DFT results

| Formula | Space group | Functional | Remark | Ni6AlBi–Ni6AlSb mixing energy (Pmm2 endmembers as reference) [meV/atom] |
|---|---|---|---|---|
| Ni12Al2BiSb | No. 42 | AM05 | doubtful: it includes the strain energy of another functional's geometry | 1.385 |